Calculated properties

At the DFT-LDA level, the NbWB<sub>2</sub> (010) surface (Amm2, orthorhombic) (4.8 Å film) shows a D(E) averaged from about 0.2 eV below to about 0.2 eV above E<sub>F</sub> of 0.750 states/eV per atom.
According to GGA-PBEsol, the (11-20) surface of NiAl3 (R-3m) (7.0 Å film) has a γ<sub>surf</sub> of 1.44 J/m².
According to GGA-PBEsol, ordered Hf<sub>0.4</sub>Zr<sub>0.6</sub>N (C2/m, monoclinic) has a D(E) averaged from about 0.2 eV below to about 0.2 eV above E<sub>F</sub> of 0.324 states/eV per atom.
At the r²SCAN level, HfV<sub>2</sub>H<sub>4</sub> (I4<sub>1</sub>/a, tetragonal) shows an E<sub>form</sub> of -0.35 eV atom⁻¹.
According to GGA-PBEsol, the AlScGaN<sub>3</sub> (110) surface (I4mm, tetragonal) (4.3 Å film) has an electron affinity of 2.86 eV.
At the GGA-PBEsol level, neutral interstitial N in fcc Co (27-atom cell) (remark: doubtful) shows a total magnetization of the cell of 40.12 μB.
At the GGA-PBE level, Si-site Ga (8-fold site) in YbScSi<sub>2</sub> (Amm2, orthorhombic) (under +0.75% of biaxial strain in the (100) plane (on the ordered crystal's own axes), 6.25% Ga) shows a lattice parameter along the a axis of 3.751 Å, a lattice constant b of 4.245 Å, a cell length c of 10.46 Å, a ⟨d<sub>NN</sub>⟩ (dopant site, 2-fold coordination) of 2.493 Å and a relative change in volume per atom of 0.433 %.
At the GGA-PBE level, InGaAsSb (P3m1, trigonal) (remark: doubtful: the cell and its end members may not have kept one structure) shows an alloy formation enthalpy from the P3m1 parent compounds Ga<sub>2</sub>AsSb and In<sub>2</sub>AsSb of 61.66 meV atom⁻¹.